| Crystal | System | Method | Remark | Segregation energy, E_seg = E(segregated) − E(most stable site in bulk Cu) [eV] |
|---|---|---|---|---|
| interstitial F atom at the asymmetric Σ75 interface joining (3 4̄ 0) and (2 1̄1 10) faces of fcc Cu grains, 52.2° misorientation | site ranked 21 of 62 by stability with a machine-learned interatomic potential (1 = most stable), 1.04 solute atoms/nm² | GGA-PBEsol | not checked against measurements; the solute changed the boundary's structure; may depend on the cell's size | -0.68 |